Simulation summary

Compound  Case  Functional  Remark  Arrhenius activation energy of the reaction from the adsorbed state (250 °C) [eV]  Log10 of the rate constant of the reaction from the adsorbed state in s⁻¹ (250 °C)  Log10 of the reverse rate constant in s⁻¹ (250 °C)  Arrhenius activation energy of desorption of the gaseous product (250 °C) [eV]  Log10 of the rate constant of desorption of the gaseous product in s⁻¹ (250 °C)  Log10 of the reaction probability per collision (250 °C)
amorphous SiO2 with 4.1 OH/nm²  reaction O-H* + InCp → O-In* + CpH (InCp = (cyclopentadienyl)indium) at a full inhibitor layer of (dimethylamino)trimethylsilane (bound by SiMe3(NMe2) + H* → SiC3H9* + C2H7N; 2.8 per nm²), less one molecule per cell,, at a gas pressure of 10 Pa, in a 1.45 nm² simulation cell  transition-state theory on HSE06-D3(BJ)//r²SCAN+rVV10  not checked against measurements; one patch of a glass that a learned potential made; the slab has a lower form; with estimated vibrations  0.79  5.2  6.6  0.46  11.4  -5.6